{"compound": "GaAl3P3Sb", "space_group": "Pmm2", "method": "optB88-vdW", "computed E_gap [eV]": 0.9}
{"compound": "CaO2 (calcium dioxide)", "space_group": "Immm, no. 71", "system": "at 5 GPa", "method": "r2SCAN-L", "computed E_gap [eV]": 2.1}
{"compound": "TiMnPt2", "space_group": "I4/mmm, no. 139", "method": "DFT-r2SCAN", "computed E_gap [eV]": 0.0}
{"compound": "9R-ZnS", "space_group": "R3m", "method": "PBEsol+U", "computed E_gap [eV]": 2.5, "lab value": "ZnS (phase not stated): band gap 3.6 eV (300 K)"}
{"compound": "BaSr3Mg2As4", "space_group": "Cm, no. 8", "system": "on the lattice of BaSr3Mg2P4", "method": "sX-LDA", "computed E_gap [eV]": 1.4}
{"compound": "Ag2Rh5", "space_group": "I4/mmm, no. 139", "system": "+2% uniaxial strain along [001]", "method": "r2SCAN+D3(BJ)-ATM", "computed E_gap [eV]": 0.0}
{"compound": "Mn3ZnS2Te2", "space_group": "Pm, no. 6", "method": "revPBE0", "computed E_gap [eV]": 2.9}
{"compound": "AgBiO2", "space_group": "C2/m, no. 12", "method": "DFT-HSE06", "computed E_gap [eV]": 2.7}
{"compound": "La2PtAg", "space_group": "P4/mmm, no. 123", "system": "on the lattice of Y2PtAg", "method": "DFT-HSE06", "computed E_gap [eV]": 0.0}
{"compound": "WRu2Zn", "space_group": "Fm-3m", "method": "DFT-HSE06", "computed E_gap [eV]": 0.0}
{"compound": "BaGaNbO5", "space_group": "C2/c", "method": "DFT-HSE06", "computed E_gap [eV]": 4.4}
{"compound": "ZrTi3Si4", "space_group": "Cm, no. 8", "system": "-1% uniaxial strain along [100]", "method": "DFT-r2SCAN", "computed E_gap [eV]": 0.0}
{"compound": "ScInAl2N4", "space_group": "C2/m", "method": "HISS", "computed E_gap [eV]": 3.9}
{"compound": "NbCu", "space_group": "P4/mmm, no. 123", "method": "TPSS", "computed E_gap [eV]": 0.0}
{"compound": "BaSrAlTaO6", "space_group": "F-43m, no. 216", "method": "vdW-DF-C09", "computed E_gap [eV]": 3.6}
{"compound": "KNaCaSn", "space_group": "F-43m, no. 216", "method": "DFT-HSE06", "computed E_gap [eV]": 1.1}